Computed values

OFR2 gives ordered Ir3Te1.5S0.5 (No. 146) (remark: doubtful: it includes the strain energy of another functional's geometry) an energy of mixing from Ir3Te2 and Ir3S2 in the R32 structure of 26.18 meV/atom.